Q: What does DFT-PBE give for WO3 (space group Cmcm) (+4.5% shear strain between [001] and [100])?
A: The minimum optical phonon frequency ω_min at the Γ point (imaginary modes negative) is 64.12 cm⁻¹.

Task: estimate the hybrid DFT (HSE06) result for BAlN2 (space group P-4m2, no. 115).
Answer: calculated energy gap 4.39 eV

Task: estimate the DFT-PBEsol result for Ag3AsO3 (space group R3c, no. 161) (+2% biaxial strain in (0001), no Poisson relaxation).
Answer: calculated energy gap 1.92 eV

Q: What does DFT-PBEsol give for an atomically thin sheet of Nb2PdS6 (both in-plane lattice constants changed by -1%)?
A: The DOS within ~0.2 eV of E_F is 0.160 states/eV per atom, the energy relative to the unstrained structure is 2.807 meV atom⁻¹ and the mean in-plane stress (σ_xx + σ_yy)/2 (negative in compression) is -1.186 N/m.

Q: What does DFT (r2SCAN) give for ordered ReS0.5Se1.5 (space group P3m1, no. 156)?
A: The DOS within ~0.2 eV of E_F is 0.716 states/eV per atom.

Q: What does PET-OMat-S (machine-learned potential) give for AlB3N4 (space group P-4m2, no. 115) ((110) biaxial strain, ε = -1.5%)?
A: The atomic volume is 6.9 Å³ per atom.

Q: What does DFT-PBE give for GaCa6N5 (space group P63/mcm, no. 193) (with the lattice vectors of Sr6GaN5)?
A: The bulk modulus B is 26 GPa.

Task: estimate the rev-vdW-DF2 result for GaS (space group R-3m, no. 166) (uniaxially strained by -1% along [1-100]) (remark: doubtful: it includes the strain energy of another functional's geometry).
Answer: energy relative to the unstrained structure 0.603 meV atom⁻¹

Task: estimate the hybrid DFT (HSE06) result for an atomically thin sheet of In2Sc2SeTe5 (remark: doubtful: the step to a band edge, which was taken from another method's bands, may not hold here).
Answer: calculated energy gap 0.85 eV

Q: What does DFT-PBE give for Cd2OSe (space group R-3m, no. 166)?
A: The DOS within ~0.2 eV of E_F is 0.155 states/eV per atom and the avg. Fermi velocity v_F is 3.358 10⁵ m/s.

Q: What does GFN1-xTB (tight binding) give for B3InN2As2 (space group P3m1, no. 156)?
A: The DOS within ~0.2 eV of E_F is 0.125 states/eV per atom.

Task: estimate the DFT-PBEsol result for Cd3SeTe2 (space group P-3m1).
Answer: atomic volume 25.5 Å³ per atom

Task: estimate the hybrid DFT (HSE06) result for MgNa4Te2Cl2 (space group I4/mmm, no. 139) (uniaxially strained by -1.5% along [110]) (remark: doubtful: the step to a band edge, which was taken from another method's bands, may not hold here).
Answer: calculated energy gap 1.37 eV

Q: What does SevenNet-l3i5 (machine-learned potential) give for GeBi2Se2Te2 (space group Imm2, no. 44)?
A: The minimum optical phonon frequency ω_min at the Γ point (imaginary modes negative) is -102.9 cm⁻¹.

Task: estimate the DFT-PBEsol result for AlYO3 (space group R32, no. 155).
Answer: CBM effective mass 0.48 m_e

Q: What does HSE06@PBE give for ordered MoSe0.5Te1.5 (space group P3m1, no. 156) ((0001) biaxial strain, ε = -2.25%)?
A: The calculated energy gap is 0.95 eV.